Calculations on W4Ta3Mo9 in Pm-3m (+2.4% biaxial strain in the (110) plane, other dimensions held) with EAM (force field) yield an energy relative to the unstrained cell of 33.97 meV/atom and a mean in-plane stress, positive in tension of 13.36 GPa.

With DFT-r2SCAN, we obtain for SnAg<sub>2</sub>SSe<sub>2</sub> in Cmc2<sub>1</sub>, no. 36 (strained +3.38% in shear between [010] and [100]) an energy relative to the unstrained cell of 1.048 meV/atom and a shear stress of 0.372 GPa.

Calculations on Ti3Sn in Pm-3m (+1.12% shear strain between [110] and [001]) with PET-MAD-S 1.6 (machine-learned potential) yield an energy relative to the unstrained cell of 0.392 meV/atom and a shear stress of 0.674 GPa.

Calculations on Sn<sub>3</sub>Si<sub>6</sub>C in Imm2, no. 44 ((001)-plane biaxial strain: +1%, cell clamped out of plane) with DFT-PBEsol yield an energy relative to the unstrained cell of 2.318 meV/atom and a mean in-plane stress, positive in tension of 1.752 GPa.

With r2SCAN+D3(BJ), we obtain for MgGeN2 in R-3m (-0.5% uniaxial strain along [1-100]) an energy relative to the unstrained cell of 0.323 meV/atom and a uniaxial stress, positive in tension of -2.237 GPa.

With DFT-r2SCAN, we obtain for rhombohedral BaBiO3 in R-3 (-1% uniaxial strain along [0001]) an energy relative to the unstrained cell of 0.788 meV/atom and a uniaxial stress, positive in tension of -1.326 GPa.

Calculations on copper germanium selenide (Cu<sub>2</sub>GeSe<sub>3</sub>) in Cmc2<sub>1</sub>, no. 36 ((010)-plane biaxial strain: -1.5%, cell clamped out of plane) with DFT-PBEsol yield an energy relative to the unstrained cell of 5.309 meV/atom and a mean in-plane stress, positive in tension of -2.650 GPa.

With rev-vdW-DF2, we obtain for Ga4AlInN6 in Cmmm (+1.6% uniaxial strain along [001]) an energy relative to the unstrained cell of 1.748 meV/atom and a uniaxial stress, positive in tension of 3.253 GPa.

With PET-OMat-S (machine-learned potential), we obtain for ScBiSn<sub>2</sub>Se<sub>2</sub>S<sub>3</sub> in Cm, no. 8 (under biaxial strain of +1.2% in the (001) plane) an energy relative to the unstrained cell of 2.117 meV/atom and a mean in-plane stress, positive in tension of 1.014 GPa.

Calculations on B<sub>5</sub>PAs<sub>3</sub>Sb in R3m, no. 160 (under biaxial strain of +2% in the (10-10) plane) with DFT-PBEsol yield an energy relative to the unstrained cell of 11.36 meV/atom and a mean in-plane stress, positive in tension of 6.311 GPa.

With PET-OMat-S (machine-learned potential), we obtain for Ti<sub>4</sub>N<sub>5</sub> in I4/m, no. 87 (strained +1.8% in shear between [110] and [001]) an energy relative to the unstrained cell of 1.780 meV/atom and a shear stress of 3.082 GPa.

Calculations on SiS in Cmc21 (+2.25% uniaxial strain along [100], other dimensions held) with rVV10 yield an energy relative to the unstrained cell of 5.462 meV/atom and a uniaxial stress, positive in tension of 3.496 GPa.